{"compound": "InGaN2", "space_group": "R3m, #160", "method": "PET-OMat-S (machine-learned potential)", "remark": "without LO-TO splitting", "highest zone-center phonon frequency [cm-1]": 652}
{"compound": "AgIrCuAl3", "space_group": "P2/m, #10", "method": "SevenNet-0 (machine-learned potential)", "bulk modulus [GPa]": 102}